r2SCAN+rVV10 shifted to the HSE06 gap gives Sr2(O2)Br3 (No. 12) a refractive index for 589 nm light polarised at an angle of 18° to the a-axis of 1.72, a refractive index (589 nm, 18° from c) of 1.74 and a RI at 589 nm (along b) of 1.79.
r2SCAN shifted to the HSE06 gap gives CaH4C4O6 (No. 20) an index of refraction along a at a wavelength of 589 nm of 1.74, a RI at 589 nm (along b) of 1.67 and a refractive index at 589 nm for light polarized along c of 1.58.
r2SCAN+rVV10 shifted to the HSE06 gap predicts that C24H24N2O12 (No. 2) has a refractive index for 589 nm light polarised at an angle of 37° to the a-axis of 1.90, a refractive index at 589 nm for light polarized at 48° to b of 2.09 and a refractive index at 589 nm for light polarized at 42° to b of 2.79.
r2SCAN+rVV10 shifted to the HSE06 gap gives Ca3CdCl8 (No. 166) a real part of the refractive index at 589 nm with the electric field perpendicular to c of 1.75 and a refractive index at 589 nm for light polarized along c of 1.71.
r2SCAN shifted to the HSE06 gap + spin-orbit coupling predicts that Ac3O4At (P4/mmm) has a real part of the refractive index at 589 nm with the electric field perpendicular to c of 2.21 and a refractive index at 589 nm for light polarized along c of 2.10.
r2SCAN+rVV10 shifted to the HSE06 gap predicts that K3NdHo2S6 (C2/m) has an index of refraction at 589 nm for light polarized perpendicular to the ab-plane of 2.17, a RI at 589 nm (along b) of 2.31 and an index of refraction along a at a wavelength of 589 nm of 2.31.
r2SCAN+rVV10 shifted to the HSE06 gap gives C2H5LiS (P21/c) a refractive index (589 nm, 46° from c) of 1.67, a RI at 589 nm (along b) of 1.73 and a refractive index for 589 nm light polarised at an angle of 33° to the a-axis of 1.74.
r2SCAN+rVV10 shifted to the HSE06 gap gives C8H24Cl2CuN4O8 (No. 2) a refractive index at 589 nm for light polarized at 17° to b of 1.57, a refractive index for 589 nm light polarised at an angle of 32° to the a-axis of 1.58 and a refractive index (589 nm, 44° from c) of 1.62.